First-principles data

[VASP (HSE06 on PBE+U geometries)] GaN doped with zinc: energy barrier for hole capture = 0.101 eV
[HSE06 configuration-coordinate curves (equal parabolas), with PBE+U band edges corrected to HSE06] Sr in Ga32In4N36: energy barrier for hole capture = 0.184 eV
[HSE06 configuration-coordinate curves (equal parabolas), with PBE+U band edges corrected to HSE06] Ga34In2N36 doped with arsenic: energy barrier for hole capture = 0.0453 eV
[HSE06 configuration-coordinate curves (equal parabolas), with PBE+U band edges corrected to HSE06] Al15Ga21N36 doped with calcium: energy barrier for hole capture = 0.140 eV
[HSE06 configuration-coordinate curves (equal parabolas), with PBE+U band edges corrected to HSE06] Al12Ga24N36:(C–Si): energy barrier for hole capture = 0.0131 eV